Simulation summary

According to DFT (LDA), Ge(As) (next to 3 Pd and 6 Y) in trigonal YPdAs (yttrium palladium arsenide) (P31m, no. 157) (1 of 9 replaced) (remark: doubtful: it includes the strain energy of another functional's geometry) has a substitutional energy of 0.81 eV.
According to DFT-HSE06, the (010) surface of TiAl5 (C2/m) (8.5 Å film) has a calculated bandgap of 0.00 eV.
According to N12-SX, a (10-10)-oriented surface of trigonal Rb2AgCoCl6 (rubidium silver cobalt chloride) (P-3m1, no. 164) (17.8 Å thick) has an electron affinity (EA) of 3.07 eV.
According to evGW@r²SCAN, layered lithium niobite has a calculated maximum bandgap in the neighbourhood of the Fermi energy of 2.747 eV and a calculated energy gap between occupied and unoccupied states of 2.747 eV.
At the DFT-HSE06 level, a (101)-oriented surface of tetragonal Nb-Ir-Rh compound Nb5IrRh4 (P4/mmm, no. 123) (5.6 Å thick) shows an electronic DOS in a window of about ±0.2 eV centered on the Fermi energy of 0.581 states/eV per atom.
At the DFT-HSE06 level, Ru(Ir) in hexagonal Ba-Ir-In compound BaIr2In9 (P6/mmm, no. 191) (1 of 4 replaced) shows an electronic DOS in a window of about ±0.4 eV centered on the Fermi energy of 0.181 states/eV per atom.
At the DFT-r2SCAN level, Mo(Cu) in L10 AuCu (P4/mmm, no. 123) (1 of 16 replaced) shows an electronic DOS in a window of about ±0.4 eV centered on the Fermi energy of 0.372 states/eV per atom.
According to PET-OMat-S (machine-learned potential), Nb substituting for Si in stannite Cu2ZnSiTe4 (I-42m) (1 in 4) has a substitutional energy of 0.41 eV.
According to DFT (LDA), neutral V(Cd) (site 4 of 4) in trigonal Cd4Zn2S5Se (P3m1, no. 156) (36-atom supercell) (remark: doubtful) has a net spin magnetic moment per cell of 0.000 μB.
At the r²SCAN+rVV10 level, neutral V(S) (site 6 of 6) in orthorhombic Mg3Pb5S8 (magnesium lead sulfide) (Amm2, no. 38) (32-atom supercell, referenced to the pure elements) shows an E_f of 3.02 eV.
According to DFT-PBEsol, a (100)-oriented surface of orthorhombic HfNbTi2O8 (hafnium niobium titanium oxide) (Cmmm, no. 65) (9.9 Å thick) has an electronic DOS in a window of about ±0.2 eV centered on the Fermi energy of 0.328 states/eV per atom, a spin polarisation in the vicinity of the Fermi level of 34.18 % and a maximum local spin moment of 0.505 μB.
According to DFT (LDA), neutral V(N) in hexagonal nickel nitride (N-rich environment, 24 atoms per supercell) (remark: doubtful: it includes the strain energy of another functional's geometry) has an E_f of 1.78 eV.
According to r²SCAN+rVV10, Se substituting for Te (5-fold site) in TaCoTe2 (P21/c) (1 in 16) (remark: doubtful: it includes the strain energy of another functional's geometry) has a substitutional energy of -0.47 eV.
According to DFT-r2SCAN, monoclinic MgZnSi2O6 (C2/c, no. 15) has an a of 9.682 angstrom, a lattice constant b of 9.084 angstrom and a cell length c of 5.281 angstrom.
At the DFT-HSE06 level, a (100)-oriented surface of tetragonal Na2TlPS4 (I-42m, no. 121) (10.6 Å thick) shows a mean NN distance of 2.370 angstrom, a geometric slab thickness excluding atomic radii of 9.528 angstrom and a smallest interatomic separation of 2.023 angstrom.
According to EAM (force field), Mg8NiPd5Cu2 (P2/m) has a largest normal-mode wavenumber at the simulation cell's Brillouin-zone center of 322.1 1/cm.
At the SevenNet-l3i5+D3(BJ) (machine-learned potential) level, triclinic Zr2SO3I4 (P1, no. 1) shows an E_form of -1.39 eV/atom.
At the mBEEF level, the (101) surface of Ti3RhPt2 (P4/mmm) (10.9 Å film) shows an electron work function of 4.45 eV.
At the DFT-r2SCAN level, As(Si) (4-fold site) in orthorhombic Ca2Rh4AlSi3 (calcium rhodium aluminum silicide) (C222, no. 21) (1 of 9 replaced) shows an electronic DOS in a window of about ±0.4 eV centered on the Fermi energy of 0.408 states/eV per atom.
At the vdW-DF-C09 level, neutral Mg(i) in cubic Mg6GaO8 (magnesium gallium oxide) (Fm-3m, no. 225) (30-atom supercell, referenced to the pure elements) (remark: doubtful: it includes the strain energy of another functional's geometry) shows an E_f of -8.30 eV.
At the MACE-MPA-0 (machine-learned potential) level, hexagonal sodium peroxide (P63/mmc, no. 194) shows an E_form of -1.19 eV/atom. Experimentally, Na2O2 (P-62m) has a formation enthalpy of -510.9 kJ/mol (298 K).
According to DFT-HSE06, orthorhombic Ti3Mo2Si3 (titanium molybdenum silicide) (Amm2, no. 38) has an electronic DOS in a window of about ±0.4 eV centered on the Fermi energy of 0.498 states/eV per atom.
According to DFT-HSE06, tetragonal RaCdSbF (P4/nmm, no. 129) has a calculated maximum bandgap in the neighbourhood of the Fermi energy of 0.749 eV and a calculated energy gap between occupied and unoccupied states of 0.749 eV.
At the DFT-HSE06 level, a (010)-oriented surface of monoclinic TlHfS2F (P21/m, no. 11) (3.6 Å thick) shows a mean NN distance of 2.305 angstrom, a geometric slab thickness excluding atomic radii of 2.647 angstrom and a smallest interatomic separation of 1.910 angstrom.
According to DFT-PBEsol, Se(Cl) (site 2 of 2) in orthorhombic Cs4Cl3Br (Cmmm, no. 65) (1 of 12 replaced) has a net spin magnetic moment per cell of 1 μB and a maximum local spin moment of 0.842 μB.
At the HISS level, monoclinic ThIn2PbTe4 (thorium indium lead telluride) (P2/m, no. 10) shows a calculated maximum bandgap in the neighbourhood of the Fermi energy of 0.823 eV and a calculated energy gap between occupied and unoccupied states of 0.823 eV.
According to HISS, a (101)-oriented surface of tetragonal Cu2CoBr4 (copper cobalt bromide) (I-42m, no. 121) (4.9 Å thick) has a calculated bandgap of 3.78 eV.
At the optPBE-vdW level, neutral V(Ta) (site 1 of 3) in monoclinic Zr3Ta5C8 (zirconium tantalum carbide) (C2/m, no. 12) (48-atom supercell) shows an electronic DOS in a window of about ±0.4 eV centered on the Fermi energy of 0.268 states/eV per atom.
At the DFT-PBEsol level, a (11-20)-oriented surface of rhombohedral Ti-Co-Pd compound Ti4Co3Pd (R-3m, no. 166) (8.5 Å thick) shows a net spin moment of 0.01 μB/atom.
At the PET-OMAD-S (machine-learned potential) level, Cd5SSe4 (I-4) shows an elastic stiffness coefficient c44 of 21.24 GPa, a Poisson's ratio (Voigt–Reuss–Hill average) of 0.375, a speed of sound (longitudinal, polycrystalline) of 3.622 km s⁻¹, a S-wave velocity of the polycrystalline material of 1.621 km s⁻¹ and a Debye characteristic temperature from elastic data of 180.5 K.
At the HSE06+D3 level, HfSn2S2Se4 (C2/m) shows a calculated bandgap of 0.98 eV.
According to DFT-PBEsol, the (100) surface of ZrHgS2 (C2/c) (9.3 Å film) has a mean NN distance of 2.633 angstrom, a geometric slab thickness excluding atomic radii of 7.570 angstrom and a smallest interatomic separation of 2.440 angstrom.